{"compound": "Nb3Se2", "space_group": "I4/mmm", "system": "nanosheet, 3 layers", "method": "optB88-vdW", "remark": "doubtful", "energy of cleavage [J/m²]": 0.4}